According to r2SCAN+rVV10, the band of the symmetric N-H stretch of NH2 bonded to Si (the higher in wavenumber of 2 such; one mode per cell) at the reacting site after the step N-H* + SiMe3(NMe2) → N-SiMe3* + HNMe2 on amorphous Si3N4 with 4.3 NH2 and 4.3 NH per nm² (1.2 nm² cell) (remark: one small patch, and a learned potential made the glass; the product may have lower forms) has a mean length of the stretching bonds of 1.012 Å and a Cartesian force constant between the bond's two atoms (along the bond) of 41.7 eV/Å².
According to r2SCAN meta-GGA, interstitially incorporated In in amorphous Hf₄₁Si₁₁N₄₈ (relaxed from the largest voids, site-averaged) (remark: a learned potential made the glass) has a Bader charge of In (at the easiest hop's saddle) of -0.24 e, a Bader volume of In (at the easiest hop's saddle) of 25.8 Å³, a magnetic moment of In (at the easiest hop's saddle) of 0 μB and a distance from In to its nearest atom (at the easiest hop's saddle) of 2.35 Å.
According to r2SCAN+rVV10, an antiparallel bilayer of Bi2Te3 sliding from AbCaB CbAcB to AbCaB AcBaC stacking (stacking sequence read from the bottom up, capital letters denote anions) (remark: not checked against measurements) has a 2D elastic constant C11 of one layer of 61.5 N/m and a 2D elastic constant C12 of one layer of 16.1 N/m.
According to r2SCAN+rVV10//rev-vdW-DF2, the reaction Al(N(CH3)2)3* → Al(N(CH3)2)2* + N(CH3)2* on Al-terminated RuAl(100) precovered with 1.9 (EtCp) per nm² (surface cell area 1.61 nm²) (remark: the same calculation in rev-vdW-DF2 missed its lab check on clean surfaces' barriers; the layer rearranges into a higher form than its reference, and a lower one may exist; the layer has a lower arrangement that the search missed; the search may have missed a lower arrangement of the layer) has an activation barrier from the adsorbed reactant of 1.01 eV.
According to DFT-LDA, a rutile cell of 8 TiO₂ formula units with 2 Ti replaced with Al and 1 O atom removed (lowest-energy configuration found, (101) film strained 50% of the way to the RuO₂ lattice, space group P1, ideal rutile axes) (remark: not checked against measurements; the film keeps a shear from its dopants' order) has a lattice constant a of 4.520 Å, a lattice constant b of 4.468 Å and a lattice constant c of 2.931 Å.
According to rev-vdW-DF2, the band of the antisymmetric deformation of CH3 bonded to N (mixed with the umbrella of CH3 bonded to N; 17 modes per cell) at the reacting site after the step Hf(NMe2)4 → Hf(NMe2)3* + NMe2* on bare GaN(101̄0) surface (cell area 1.0 nm²) (remark: the product may have lower forms) has a harmonic wavenumber (intensity-weighted mean) of 1428 cm-1.
According to HSE06 on r2SCAN geometries, an O atom (bonded to 1 In, 1 Ga and 1 Zn at 1.84 to 2.11 Å) in a-In–Ga–Zn–O with cation ratio In:Ga:Zn = 1:1:4 (melt-quench model no. 6, without defects) (remark: such values missed their lab check; a learned potential made the glass) has a quadrupole coupling C_Q of ¹⁷O of 4.17 MHz.
According to PBEsol on HSE06 geometries, Cl on O's site next to a vacancy of O in monoclinic ZrO2 (space group P21/c) (charge 0, spin 1/2, on the O site with 3 Zr at a mean 2.09 Å and the O site with 3 Zr at a mean 2.09 Å, about C1 symmetry, nucleus: Zr with 5 O at 2.11 to 2.34 Å and 1 Cl at 2.42 Å, with the most spin) (remark: hardly checked against measurements for such a metal; the orbital term is left out, and may be large; the isotropic part lacks core polarization) has an axial ⁹¹Zr hyperfine coupling b (A∥ = a + 2b) of 10.3 MHz.
At the optB88-vdW//rev-vdW-DF2 level, the reaction Cu(hfac)(cod)(g) + 13/2 H2O2(g) → Cu(s) + cyclo[CH2CHCHCH2CHCHCHCH](g) + 5 CO2(g) + 5 H2O(g) + 6 HF(g) (cod: 1,5-cyclooctadiene, hfac: hexafluoroacetylacetonate) (remark: this method missed its lab check, putting depositions too far uphill) shows an electronic reaction energy of -20.91 eV, a reaction free energy with each gas at 1 bar (200 °C) of -27.88 eV, a reaction free energy with each gas at 1 bar (300 °C) of -29.22 eV and a reaction free energy with each gas at 1 bar (400 °C) of -30.56 eV.
According to r2SCAN meta-GGA, an O atom (bonded to 3 In; 3.36 Å from the defect) at an O vacancy (charge +2; the missing O was bonded to 1 In and 2 Ga; nearest metals In at 2.4 Å, Ga at 2.9 Å, In at 3.3 Å, Ga at 3.4 Å and Ga at 3.5 Å) in indium gallium oxide (amorphous, 1 In per 1 Ga) (remark: not checked against measurements; a learned potential made the glass; includes a lasting rearrangement of the glass; without the cell's charged background, about 0.2 eV higher per unit of positive charge; with the core hole its sign may differ) has an initial-state O 1s binding-energy shift (relative to its element's mean in the defect-free film) of 0.02 eV and an initial-state O 1s binding-energy shift (relative to the same atom without the defect) of 0.09 eV.
According to r2SCAN with half a core hole, an O atom (of a hydroxyl; neighbours In at 2.12 Å (which has 5 O), Zn at 2.17 Å (5 O), In at 2.37 Å (6 O); H at 0.973 Å; 0.97 Å from the defect) at interstitial H (charge +1; as a hydroxyl; nearest metals Ga at 2.6 Å, Zn at 2.7 Å, In at 2.7 Å, In at 3.0 Å and In at 3.0 Å) in a-InGaZnO₄ obtained at a quenching rate of 270 K ps⁻¹ (remark: such values missed their lab check; a learned potential made the glass; includes a lasting rearrangement of the glass) has a shift of the onset of the O K-edge absorption (relative to the same atom without the defect) of 1.42 eV and a shift of the centroid of the O K-edge absorption (relative to the same atom without the defect) of 1.35 eV.
According to DD-r2SCAN, interstitial C in C (space group Fd-3m) (net spin 1 μB at charge -1 and 0 μB at charge -2, in a metastable form at charge -1) (remark: such barriers missed their lab check, and real ones can be far lower) has a classical capture barrier from the configuration-coordinate curves (electron capture at charge -1) of 0.39 eV and a Marcus capture barrier (electron capture at charge -1) of 0.36 eV.